## a-InGaZnO4 model prepared by cooling at 3 K/ps, O atom (neighbours Ga at 1.90 Å (which has 4 O), Ga at 2.06 Å (5 O), In at 2.17 Å (5 O), In at 2.27 Å (5 O); 3.26 Å from the defect) at an O vacancy (charge +2; the missing O was bonded to 1 In, 1 Ga and 2 Zn; nearest metals Zn at 2.1 Å, Zn at 2.2 Å, Ga at 2.2 Å, In at 2.3 Å and Ga at 2.9 Å)
LAK with a full core hole on r2SCAN geometries results
remark: such values missed their lab check; a learned potential made the glass
chemical shift of the O K absorption edge onset vs. the same atom with the defect absent: 0.46 eV
ΔE_centroid (O K-edge XAS, relative to the same atom without the defect): 0.17 eV